Simulation summary

Q: What does LAK on r2SCAN geometries give for a Ga atom (bonded to 4 O; 3.35 Å from the defect) at interstitial H (charge -1; as a hydroxyl; nearest metals Ga at 2.6 Å, Zn at 2.6 Å, Ga at 2.7 Å, Zn at 2.7 Å and In at 3.0 Å) in a-InGaZnO4 cooled at a rate of 270 × 10¹² K/s (remark: such values missed their lab check; a learned potential made the glass; it may ionize in a larger cell; metals trap two of the electrons, and in HSE06 such forms are almost never as stable as charge +1; includes a lasting rearrangement of the glass)?
A: The quadrupole coupling C_Q of ⁷¹Ga is 13.1 MHz.